r2SCAN meta-GGA run on TlYbS2 (R-3m), neutral hydrogen interstitial (H(i)), 28-atom cell, from the pure elements finished: formation energy E_f = 1.90 eV
SOGGA run on MnZnF4 (P21/c) (remark: not the ground state; doubtful: it includes the strain energy of another functional's geometry) finished: formation enthalpy = -2.22 eV/atom
MACE-MPA-0 (machine-learned potential) run on TaV5CrGa (Pmm2) finished: formation enthalpy = -0.07 eV/atom
r2SCAN meta-GGA run on Ir3Rh2 (I4/mmm), (110) surface, 7.6 Å film finished: mean distance to the closest neighbouring atom = 2.616 Å, height difference between the highest and lowest nuclei in the film = 5.636 Å, minimum interatomic distance = 2.599 Å
TASK run on BaAl2Sn2 (P4/nmm), (100) surface, 10.1 Å film finished: DOS near E_F (about ±0.2 eV) = 0.313 states/eV per atom
r2SCAN meta-GGA run on cadmium diarsenide (I4122) finished: calculated largest energy gap near the Fermi level = 0.621 eV, calculated electronic gap between occupied and empty levels = 0.621 eV [lab value: band gap = 1.0 eV (298 K)]
r2SCAN meta-GGA run on Sc3CuCd3Si2 (P-62m) finished: cell volume per atom = 18.6 Å³/atom
DFT (PBEsol) run on Si5C (Cm), Sb substituting for Si (site 5 of 10), 10% Sb finished: DOS near E_F (about ±0.4 eV) = 0.212 states/eV per atom
DFT (PBEsol) run on Zn7Al (1 0 0) (I4/mmm), 3.9 Å film finished: DOS near E_F (about ±0.2 eV) = 0.435 states/eV per atom
r2SCAN meta-GGA run on Nb3Se (Pm-3n) finished: DOS near E_F (about ±0.4 eV) = 0.512 states/eV per atom, arithmetic mean of the Voigt and Reuss shear moduli = 80.90 GPa, isotropic Young's modulus in the Voigt–Reuss–Hill (VRH) scheme = 209.9 GPa, second-order elastic constant C11 = 280.8 GPa, second-order elastic constant C12 = 118.7 GPa, second-order elastic constant C44 = 80.80 GPa
r2SCAN meta-GGA run on Hf4Zr3Ti3CuRh (R3m) (remark: doubtful: the cell and its end members may not have kept one structure) finished: enthalpy of mixing ΔH_mix from the R-3m end members Hf4Zr3Ti3Rh2 and Hf4Zr3Ti3Cu2 = -4.838 meV atom⁻¹
HSE06 hybrid DFT run on In5Ga2P4As3 (Cm), lead-for-indium substitution (Pb(In)) (site 5 of 5), 1 in 10 finished: calculated largest energy gap near the Fermi level = 0.516 eV, calculated electronic gap between occupied and empty levels = 0.000 eV